First-principles data

transition-state theory on r2SCAN+rVV10 (no better than guessing on published processes) run on clean Co(0001) vs. amorphous SiO2 with 4.1 OH/nm², initial uptake of MoCl5 with no inhibitor, 10 Pa precursor partial pressure (remark: this method missed its lab check on sticking probabilities; first steps on ideal surfaces, not a film's selectivity; one patch of a glass that a learned potential made; the slab has a lower form; this approach missed its lab check on selectivity; uptake on Co(0001) may be too high; uptake on SiO2 may be too low) finished: log10 of the relative uptake rate on Co(0001) versus SiO2 at 250 °C = 1.0, log10 of the relative uptake rate on Co(0001) versus SiO2 at 400 °C = 1.8, log10 of the relative uptake rate on Co(0001) versus SiO2 at 550 °C = 2.2